| Compound | Space group | Case | Method | Remark | Result |
|---|---|---|---|---|---|
| K2SbOF5 (110) surface | Cm | - | r²SCAN+rVV10 | - | surface energy σ 0.32 J/m² |
| ordered CuIn0.5Al0.5Te2 | I-42m | - | HSE06+D3 | - | computed smallest valence-to-conduction band separation at the same k-point 1.34 eV; mass per unit volume 5.87 g cm⁻³ |
| K2FeSi3O9 | P-1 | - | r²SCAN+U | the magnetic order is undecided | net magnetization 0.27 μB per atom |
| Nb3VO6(SO4)4 | P-1 | - | r²SCAN+rVV10 | - | enthalpy of formation -2.01 eV atom⁻¹ |
| GdTiTaO6 | P21/c | - | HSE | - | computed smallest valence-to-conduction band separation at the same k-point 4.79 eV |
| CaMgSi2N4 | Pc | - | r²SCAN+rVV10 | - | bulk elastic modulus 166 GPa |
| Rh3PtGe4 | Pm | - | revTPSS | - | enthalpy of formation -0.60 eV atom⁻¹ |
| CoMn2Rh3O8 | R-3m | - | r²SCAN | - | mean atomic volume 10.9 Å³/atom |
| Li3Sb(OH)6Cl2 | R-3m | - | r²SCAN | - | mass per unit volume 2.72 g cm⁻³; formation energy ΔE_cp relative to the most competing phases 26 meV per atom; cohesion energy 3.76 eV atom⁻¹ |
| MgSnTe2 | R-3m | - | r²SCAN+rVV10 | - | modulus of rigidity (G) 27 GPa; Young's modulus 67 GPa |
| Cs2Be7FeHf8Te8 | P1 | - | r²SCAN+rVV10 | - | largest atom-resolved magnetic moment 1.35 μB; magnetization 0.00 T; magnitude of the spin polarisation of the Fermi-level density of states 0.00 %; lowest energy among non-FM spin configurations, referenced to FM -14 meV per magnetic atom |
| LuSc(BO3)2 | R-3 | - | r²SCAN | - | modulus of rigidity (G) 77 GPa; Young's modulus 201 GPa |
| ZrGa2Al | I4/mmm | - | r²SCAN | - | modulus of rigidity (G) 85 GPa; Young's modulus 203 GPa |
| Zn3WO6 (10-10) surface | R3 | - | HSE06, as a correction to r²SCAN+rVV10 | a learned potential puts a cut that couldn't be used 0.46 J/m² lower | HSE06 ionization potential 6.92 eV; E_vac − E_CBM (HSE06, most stable face) 2.82 eV |
| Ag3Al2Si3BO12 | P21 | - | HSE | - | computed smallest valence-to-conduction band separation at the same k-point 4.09 eV; computed fundamental gap including spin–orbit effects 4.05 eV; mass per unit volume 4.24 g cm⁻³; formation energy ΔE_cp relative to the most competing phases 20 meV per atom |
| Sr2GeO4 | I4/mmm | carriers: electrons | HSE06 with spin-orbit coupling where it matters, at 300 K | - | n-type DOS effective mass m_d* at the HSE06 level 0.40 m₀ |